DFT results

LDA gives CaPd2As2 (I4/mmm) (biaxial ε∥ = -4.5%, (001) plane) an atomic volume of 17.4 Å³ per atom.